Calculations on a (11-20)-oriented surface of Be2YNbSi2 (beryllium yttrium niobium silicide) (P-3m1, trigonal) (5.6 Å thick film) with PET-OMat-S (machine-learned potential) yield a surface energy γ of 1.7 J/m2.
Calculations on a (001)-oriented surface of ReCoSi2 (rhenium cobalt silicide) (P2_1, monoclinic) (4.7 Å thick film) with DFT (LDA) (remark: doubtful: it includes the strain energy of another functional's geometry) yield a surface energy γ of 3.1 J/m2.
With PET-OMat-S (machine-learned potential), we obtain for a (010)-oriented surface of FeNiGe2 (iron nickel germanide) (Pmn2_1, orthorhombic) (10.9 Å thick film) a surface energy γ of 1.8 J/m2.
Calculations on a (10-10)-oriented surface of wurtzite MgSe (P6_3mc, hexagonal) (11.0 Å thick film) with DFT-PBEsol yield a surface energy γ of 0.5 J/m2.
Calculations on a (101)-oriented surface of CuAl2-type Zr2Ni (10.2 Å thick film) with DFT-r2SCAN (remark: doubtful: it includes the strain energy of another functional's geometry) yield a surface energy γ of 1.9 J/m2.
With DFT (LDA), we obtain for a (100)-oriented surface of Mg2SnSiN4 (I-4, tetragonal) (9.5 Å thick film) (remark: doubtful: it includes the strain energy of another functional's geometry) a surface energy γ of 3.1 J/m2.
With DFT-PBE, we obtain for a (111)-oriented surface of intermetallic MgZr3 (Pm-3m, cubic) (5.1 Å thick film) (remark: doubtful: it includes the strain energy of another functional's geometry) a surface energy γ of 1.4 J/m2.
With SCAN, we obtain for a (110)-oriented surface of B2 CsBr (15.0 Å thick film) (remark: doubtful: it includes the strain energy of another functional's geometry) a surface energy γ of 0.2 J/m2.
Calculations on a (100)-oriented surface of GeSiO4 (Pmn2_1, orthorhombic) (5.6 Å thick film) with MACE-MPA-0 (machine-learned potential) yield a surface energy γ of 0.7 J/m2.
Calculations on a (111)-oriented surface of intermetallic Au3Zn (Pm-3m, cubic) (9.3 Å thick film) with DFT-PBEsol yield a surface energy γ of 0.9 J/m2.
Calculations on a (010)-oriented surface of BaGa2As2 (barium gallium arsenide) (P2_1/c, monoclinic) (10.1 Å thick film) with PET-OMat-S (machine-learned potential) yield a surface energy γ of 0.7 J/m2.
Calculations on a (10-10)-oriented surface of CdSn2Te3 (cadmium tin telluride) (P-3m1, trigonal) (15.5 Å thick film) with DFT-PBE yield a surface energy γ of 0.2 J/m2.
Calculations on a (100)-oriented surface of TaMoN (tantalum molybdenum nitride) (P4/nmm, tetragonal) (6.2 Å thick film) with DFT-r2SCAN (remark: doubtful: it includes the strain energy of another functional's geometry) yield a surface energy γ of 3.3 J/m2.
Calculations on a (100)-oriented surface of tetragonal GeO2 (6.6 Å thick film) with DFT-PBEsol yield a surface energy γ of 1.1 J/m2.
Calculations on a (110)-oriented surface of intermetallic TiNiCu (I4mm, tetragonal) (8.9 Å thick film) with DFT-PBE yield a surface energy γ of 1.7 J/m2.
Calculations on a (11-20)-oriented surface of Zn2SSe (P3m1, trigonal) (7.8 Å thick film) with revTPSS (remark: doubtful: it includes the strain energy of another functional's geometry) yield a surface energy γ of 0.3 J/m2.
Calculations on a (010)-oriented surface of HfCoNiSi2 (hafnium cobalt nickel silicide) (C2/m, monoclinic) (5.5 Å thick film) with DFT-PBEsol yield a surface energy γ of 2.7 J/m2.
Calculations on a (010)-oriented surface of intermetallic TiMo (Cmmm, orthorhombic) (11.5 Å thick film) with DFT-PBE (remark: doubtful: it includes the strain energy of another functional's geometry) yield a surface energy γ of 2.2 J/m2.
With SevenNet-l3i5 (machine-learned potential), we obtain for a (110)-oriented surface of D03 Fe3Si (5.9 Å thick film) a surface energy γ of 1.5 J/m2.
With DFT-PBE, we obtain for a (100)-oriented surface of intermetallic Li2Au5 (C2/m, monoclinic) (14.0 Å thick film) (remark: doubtful: it includes the strain energy of another functional's geometry) a surface energy γ of 0.7 J/m2.
Calculations on a (10-10)-oriented surface of α-AgGaO2 (R-3m, rhombohedral) (5.2 Å thick film) with DFT-r2SCAN (remark: doubtful: it includes the strain energy of another functional's geometry) yield a surface energy γ of 1.4 J/m2.
With DFT-r2SCAN, we obtain for a (100)-oriented surface of intermetallic NbMo (P2/m, monoclinic) (6.5 Å thick film) (remark: doubtful: it includes the strain energy of another functional's geometry) a surface energy γ of 3.1 J/m2.
Calculations on the (100) surface of SiO2 (I41/amd) (7.1 Å film) with non-SCC DFTB (tight binding) yield a surface energy γ of 0.8 J/m2. As measured, SiO2 (phase not stated) has a mean surface energy of 0.287 J/m² (surface free energy in vacuo).
With SCAN, we obtain for the (010) surface of SnGeO4 (Cmmm) (6.6 Å film) (remark: doubtful: it includes the strain energy of another functional's geometry) a surface energy γ of 1.2 J/m2.
Calculations on a (010)-oriented surface of HfZrCN (P2_1/m, monoclinic) (4.9 Å thick film) with DFT-PBEsol yield a surface energy γ of 3.5 J/m2.
Calculations on a (101)-oriented surface of intermetallic Ta2Co (I4/mcm, tetragonal) (9.5 Å thick film) with EAM (force field) yield a surface energy γ of 2.3 J/m2.
Calculations on a (100)-oriented surface of Nb2AsP (Imm2, orthorhombic) (5.0 Å thick film) with SevenNet-0 (machine-learned potential) yield a surface energy γ of 1.9 J/m2.
With DFT-r2SCAN, we obtain for the (110) surface of NbO (Pm-3m) (4.0 Å film) (remark: doubtful: it includes the strain energy of another functional's geometry) a surface energy γ of 2.9 J/m2.
With WC, we obtain for a (010)-oriented surface of Ge2N2O (Cmc2_1, orthorhombic) (8.8 Å thick film) (remark: doubtful: it includes the strain energy of another functional's geometry) a surface energy γ of 1.5 J/m2.
With MACE-MPA-0 (machine-learned potential), we obtain for a (11-20)-oriented surface of CdAs2O6 (P-31m, trigonal) (4.9 Å thick film) a surface energy γ of 0.7 J/m2.
Calculations on a (001)-oriented surface of intermetallic NiCu4 (C2/m, monoclinic) (16.3 Å thick film) with DFT-PBE yield a surface energy γ of 1.6 J/m2.
Calculations on a (010)-oriented surface of Pt2GeSi (P2_1/m, monoclinic) (3.6 Å thick film) with PET-OMAD-S (machine-learned potential) yield a surface energy γ of 1.2 J/m2.